Calculations on Mo3V2Ta3(010) surface (No. 71) (4.5 Å film) with r2SCAN yield a mean distance to the nearest neighbour of 2.591 Å, a distance between the film's outermost nuclei of 2.319 Å and a shortest distance between two atoms of 2.480 Å.

With r²SCAN+D3(BJ), we obtain for a 2D slab of HfSeTe (No. 11) (1 layer) a mean distance to the nearest neighbour of 2.731 Å, a height between the outermost atoms of 3.575 Å, a lattice constant a of 3.876 Å and a lattice constant b of 6.685 Å.